hybrid DFT (HSE06) predicts that Cr1 Mn2 Na3 Te6 (C2/m, No. 12) has a calculated band gap in one spin channel of 2.06 eV. DFT (r2SCAN) predicts that Ca1 Cu10 Ni2 (Fmmm, No. 69) has an average partial charge on calcium by Bader partitioning of 1.39 e, an average partial charge on nickel by Bader partitioning of -0.24 e and an average partial charge on copper by Bader partitioning of -0.09 e. DFT (r2SCAN) gives Ag1 B1 Zr1 (Cmcm, No. 63) a calculated E_gap of 0.0 eV. DFT (r2SCAN) gives Mn1 Se4 Zn3 (P-43m, No. 215) a G-modulus of 24.9 GPa, a Young's modulus E of 65.8 GPa, a Poisson's ratio (μ) of 0.32, a theoretical density of 5.03 g/cc, a bulk modulus of 61.5 GPa and a universal elastic anisotropy (AU) of 0.78. DFT (r2SCAN) predicts that In12 Mg6 Zn1 (R-3, No. 148) has a Mg–Zn nearest-neighbor distance of 3.00 Å, a Mg–In nearest-neighbor distance of 3.04 Å and a Zn–In nearest-neighbor distance of 3.04 Å. r²SCAN + spin-orbit coupling gives AgRhF4 (Cmmm) a r2SCAN+SOC band gap of 1.16 eV. r²SCAN shifted to the HSE06 gap gives Ba2 Cs1 O5 Pu1 (Immm, No. 71) a RI (long-wavelength limit) of 1.94, a high-frequency relative permittivity of 3.77, a refractive index at 589 nm of 1.99, a birefringence Δn at long wavelengths of 0.098, a Δn(589 nm) of 0.106 and an Abbe coefficient of 27. DFT (r2SCAN) predicts that Pd2 Pt1 Sb4 (C2/m, No. 12) has a real dielectric function ε1(633 nm) of -7.5 and an imaginary part of the relative permittivity at 633 nm of 25. DFT (r2SCAN) predicts that Ga3 Ni4 Sc2 Zn1 (P-4m2, No. 115) has a (ρλ)_max (worst transport axis) of 24.5 ×10⁻¹⁶ Ω m². DFT (r2SCAN) gives ScWMn (Imma) a magnetic moment per atom of 0.0 μB per atom. r²SCAN+U predicts that Ge1 Li2 Mn1 O4 (Pmn2_1, No. 31) has an effective hole mass parallel to a of 13 m_e, a hole mass parallel to the c-axis of 23 m_e and a mh* (∥ b) of 27 m_e. DFT (r2SCAN) predicts that Al1 Ge3 La2 (Pmm2, No. 25) has a ⟨V_Bader⟩(La) of 23.8 Å^3, a ⟨V_Bader⟩(Al) of 15.2 Å^3 and a ⟨V_Bader⟩(Ge) of 26.8 Å^3. r²SCAN+U gives Ba1 Cr1 F6 In1 (P3m1, No. 156) a formation energy from the elements of -3.2 eV/atom. r²SCAN+U gives Ni13 O42 Sr18 (P1, No. 1) a mh at 3° to the (001) plane normal of 28 m_e. DFT (r2SCAN) gives Ag1 Hf2 Zr1 (P4/mmm, No. 123) a ⟨V_Bader⟩(Hf) of 21.1 Å^3, a ⟨V_Bader⟩(Zr) of 18.9 Å^3 and a ⟨V_Bader⟩(Ag) of 23.1 Å^3. DFT (r2SCAN) gives Al1 Pd2 Sc1 Sr1 (I-4m2, No. 119) an elastic modulus c11 of 97.4 GPa, an elastic modulus c12 of 65.8 GPa, an elastic modulus c13 of 58.7 GPa, an elastic modulus c33 of 107 GPa, an elastic modulus c44 of 20.0 GPa and an elastic modulus c66 of 36.6 GPa.